| Compound | Space group | Case | expt. | Theory | Result |
|---|---|---|---|---|---|
| BaMnF4 | Cmc21 | - | refractive index = 1.48 (at 589 nm, least principal value) | PBEsol+U | electronic permittivity 2.49; ionic permittivity 9.11; refractive index 1.58; birefringence 0.038; reflectance below the gap 0.050; electronic polarisability 7.54 Å³ per formula unit |
| Ag$_{2}$MgGaF$_{7}$ weberite | - | CB electrons | - | HSE06 + spin-orbit coupling | Seebeck coefficient at 900 K (doping 1e+18 per cm³) -558 μV/K; Seebeck coefficient at 900 K (doping 1e+19 per cm³) -361 μV/K; Seebeck coefficient at 900 K (doping 1e+20 per cm³) -176 μV/K |